First-principles data

m-hafnium oxide, nitrogen incorporated on the oxygen sublattice (N_{O}), O site with 3 Hf ligands, mean bond length 2.08 Å, net spin moment 0 μB when the charge is +1 and 1 μB when it is 0; DD-r²SCAN (remark: one charge is never the lowest (negative U); a lower electronic state was found; one vibration describes it poorly; the carrier changes its orbital on the way; such barriers missed their lab check, and real ones can be far lower); Marcus electron-capture barrier, q = +1 0.14 eV